Computed values

formula, symmetry, theory, remark, result
orthorhombic Ca2(O2)F5, Cmmm, DFT (r2SCAN), has imaginary modes, most negative phonon frequency -137 cm⁻¹
orthorhombic Nd3ReO7, Cmcm, DFT (r2SCAN), has imaginary modes, most negative phonon frequency -75 cm⁻¹; phonon cutoff frequency 771 cm⁻¹
CsPHSe3, C2/m, r²SCAN+rVV10, has imaginary modes, most negative phonon frequency -468 cm⁻¹; phonon cutoff frequency 1066 cm⁻¹; highest long-wavelength LO phonon frequency ω_LO 1066 cm⁻¹
cubic Sr2InTaO6, Fm-3m, DFT (r2SCAN), has imaginary modes, most negative phonon frequency -168 cm⁻¹; phonon cutoff frequency 877 cm⁻¹
orthorhombic La3TaO7, Cmmm, DFT (r2SCAN), has imaginary modes, most negative phonon frequency -114 cm⁻¹; phonon cutoff frequency 881 cm⁻¹
tungsten bronze K2LaTa5O15, -, DFT (r2SCAN), has imaginary modes, most negative phonon frequency -67 cm⁻¹; phonon cutoff frequency 976 cm⁻¹
orthorhombic RbPu2F7, Cmmm, DFT (r2SCAN), has imaginary modes, most negative phonon frequency -72 cm⁻¹; phonon cutoff frequency 529 cm⁻¹; highest long-wavelength LO phonon frequency ω_LO 505 cm⁻¹
TmH3, P-3c1, DFT (r2SCAN), has imaginary modes, most negative phonon frequency -279 cm⁻¹
monoclinic Cs2NaTiF6, C2/m, r²SCAN+U, has imaginary modes, most negative phonon frequency -103 cm⁻¹; phonon cutoff frequency 553 cm⁻¹; highest long-wavelength LO phonon frequency ω_LO 553 cm⁻¹
monoclinic SrMoO4, C2/m, DFT (r2SCAN), has imaginary modes, most negative phonon frequency -40 cm⁻¹; phonon cutoff frequency 978 cm⁻¹; highest long-wavelength LO phonon frequency ω_LO 978 cm⁻¹
rhombohedral SrMo(BO3)2, R-3, r²SCAN+U, has imaginary modes, most negative phonon frequency -203 cm⁻¹; phonon cutoff frequency 1362 cm⁻¹; highest long-wavelength LO phonon frequency ω_LO 1362 cm⁻¹
triclinic Lu3NbO7, P-1, DFT (r2SCAN), has imaginary modes, most negative phonon frequency -56 cm⁻¹; phonon cutoff frequency 878 cm⁻¹